{"formula": "zinc-blende InP", "sg": "F-43m", "case": "Sn on In's site next to interstitial H, charge 0", "xc": "r²SCAN", "Bader charge of one P atom 0.8 Å from the defect center [e]": -0.13, "average Bader charge of 3 In atoms 2.7 Å from the defect center [e]": 0.81, "average Bader charge of 5 P atoms 4.2 Å from the defect center [e]": -0.84, "average Bader charge of 3 P atoms 4.3 Å from the defect center [e]": -0.81, "average Bader charge of 4 In atoms 4.9 Å from the defect center [e]": 0.83, "average Bader charge of 3 In atoms 6.5 Å from the defect center [e]": 0.81}
{"formula": "gallium(III) phosphide (GaP)", "case": "Re incorporated on the Ga sublattice, charge 0, atom: P with 1 Re at 2.29 Å and 3 Ga at 2.38 to 2.39 Å, 2.3 Å from the defect", "xc": "r²SCAN", "net Bader charge on P in the ground state [e]": -0.67, "change in P Bader charge relative to the perfect crystal [e]": 0.13}
{"formula": "VSi2", "sg": "P6222", "case": "P trapped at a vacancy of Si, P next to 5 V and 9 Si", "xc": "r²SCAN", "QTAIM atomic charge q(P) [e]": -1.10, "QTAIM atomic basin volume of P [Å³]": 15.6}